Crystal & Case & Method & Remark & Result \\
\hline
6-layer WSe₂ in AbA BcB CaC BcB CaC BcB stacking & site letters run upward through the stack, cations lowercase and anions uppercase & rev-vdW-DF2 with spin-orbit coupling & not checked against measurements & valence band maximum at the Γ point with respect to the top-surface vacuum level -4.996 eV; layer 1 contribution to the VBM (layers counted from the bottom) 2 %; layer 2 contribution to the VBM (layers counted from the bottom) 13 %; layer 3 contribution to the VBM (layers counted from the bottom) 30 %; layer 4 contribution to the VBM (layers counted from the bottom) 30 %; layer 5 contribution to the VBM (layers counted from the bottom) 21 % \\
bilayer of H-WSeTe (Se-W-Te from the bottom) on H-WSeTe (Te-W-Se from the bottom) in AbA BcB stacking & site letters run upward through the stack, cations lowercase and anions uppercase & optB86b-vdW & not checked against measurements & VB edge position relative to E_vac on the upper side -4.328 eV; conduction band edge E_c relative to the vacuum level on the upper side -3.491 eV \\
α-In₂Se₃-type monolayer GaInTe₃ (Te-Ga-Te-In-Te, bottom to top) & relaxed from a polar start, tetrahedral metal below and octahedral metal above & r²SCAN+rVV10 & not checked against measurements & valence band edge position E_V relative to E_vac above the slab (at 0.27 of the path from Γ to M) -5.609 eV; Γ-point CB edge position vs. top vacuum level -5.122 eV \\
6-layer stack of BN in Ab Bc Ca Bc Ab Bc stacking & site letters run upward through the stack, cations lowercase and anions uppercase & r²SCAN+rVV10 & not checked against measurements & valence-band maximum (VBM) at K vs. vacuum above the slab -5.979 eV; layer 1 contribution to the VBM (layers counted from the bottom) 100 %; layer 2 contribution to the VBM (layers counted from the bottom) 0.00 %; layer 3 contribution to the VBM (layers counted from the bottom) 0.00 %; layer 4 contribution to the VBM (layers counted from the bottom) 0.00 %; layer 5 contribution to the VBM (layers counted from the bottom) 0.00 % \\
a parallel bilayer of Bi2Se3 in AbCaB CaBcA stacking & sites lettered from the bottom, anions in capitals & DFT (LDA) & not checked against measurements & VB edge position relative to E_vac on the upper side -5.708 eV; conduction band edge E_c relative to the vacuum level on the upper side -5.323 eV \\
2-QL In₂S₃ film (α-In₂Se₃ prototype) with AcBbA–BcCaB stacking and a tetrahedral–tetrahedral interface & anion sites in capitals, lowest plane first, at a biaxial strain of -2% & DFT (LDA) & not checked against measurements; a layer's own planes slip at some shifts, so it may keep its form only by symmetry & VB edge position relative to E_vac on the upper side -7.042 eV; conduction band edge E_c relative to the vacuum level on the upper side -6.108 eV \\
Ga₂SSe bilayer of GaSe-type layers in AbbA CbbC stacking, the lower layer Se-Ga-Ga-S and the upper S-Ga-Ga-Se from the bottom & site letters run upward through the stack, cations lowercase and anions uppercase & rev-vdW-DF2 & not checked against measurements & VB edge position relative to E_vac on the upper side -5.754 eV; conduction band edge E_c relative to the vacuum level on the upper side -4.125 eV \\
monolayer ZrSSe on monolayer ZrSe₂, S-Zr-Se from the bottom, in AbC BcA stacking & stacking order: bottom → top, anions: uppercase, in-plane lattices: strained to match & r²SCAN+rVV10 & not checked against measurements & valence band maximum at the Γ point with respect to the top-surface vacuum level -6.035 eV; layer 1 contribution to the VBM (layers counted from the bottom) 99 %; layer 2 contribution to the VBM (layers counted from the bottom) 1 %; CB edge position (M point) vs. top vacuum level -5.382 eV; CBM weight on layer 1 from the bottom 72 %; CBM weight on layer 2 from the bottom 28 % \\
a bilayer of MoSiGeN4 (N-Ge-N-Mo-N-Si-N from the bottom) on WSi2N4 in AbBcBbA CaAbAaC stacking & sites lettered from the bottom, anions in capitals, strained to a common lattice & HSE06 on r²SCAN+rVV10 geometries & not checked against measurements & valence band maximum at the Γ point with respect to the top-surface vacuum level -4.965 eV; layer 1 contribution to the VBM (layers counted from the bottom) 99 %; layer 2 contribution to the VBM (layers counted from the bottom) 1 %; CB edge position (K point) vs. top vacuum level -3.635 eV; CBM weight on layer 1 from the bottom 0.00 %; CBM weight on layer 2 from the bottom 100 % \\
Al₂S₂Se monolayer, α-In₂Se₃ structure, sulfur-aluminum-sulfur-aluminum-selenium from the bottom & relaxed from a polar start, tetrahedral metal below and octahedral metal above & HSE06 on r²SCAN+rVV10 geometries & not checked against measurements & valence band maximum at the Γ point with respect to the top-surface vacuum level -6.888 eV; CB edge position (M point) vs. top vacuum level -4.978 eV \\
AgInP₂Se₆ monolayer, CuInP₂S₆ structure type & dipole-down state, relaxation started from a polar geometry & DFT-PBEsol & not checked against measurements; it has no polar well & VB edge position relative to E_vac on the upper side -5.286 eV; conduction band edge E_c relative to the vacuum level on the upper side -4.382 eV \\
vertically stacked bilayer of ZrSSe over SnSe₂ (ZrSSe ordered S-Zr-Se from below) in AbC AbC stacking & stacking order: bottom → top, anions: uppercase, in-plane lattices: strained to match & rev-vdW-DF2 with spin-orbit coupling & not checked against measurements & valence band maximum at the Γ point with respect to the top-surface vacuum level -5.929 eV; layer 1 contribution to the VBM (layers counted from the bottom) 91 %; layer 2 contribution to the VBM (layers counted from the bottom) 9 %; CB edge position (M point) vs. top vacuum level -5.490 eV; CBM weight on layer 1 from the bottom 48 %; CBM weight on layer 2 from the bottom 52 % \\